At the r²SCAN shifted to the HSE06 gap level, Ac1 C2 Li1 O6 (C2/c, #15) shows a principal refractive index at 589 nm (axis inclined 8° to c) of 1.60, a nb(589 nm) of 1.73 and a 589 nm index of refraction with vibration direction approximately normal to (100) of 1.75.